DFT results

Formula & Symmetry & Case & Theory & Result \\
\hline
Li3LaAs2 & P-3m1 & (10-10) surface, 14.9 Å film & hybrid DFT (HSE06) & specific surface energy 1.14 J/m² \\
Ta7Mo & P2/m & W substituting for Ta (site 2 of 4), 1 in 28 & hybrid DFT (HSE06) & density of states within about 0.4 eV of the Fermi energy 0.910 states/eV per atom \\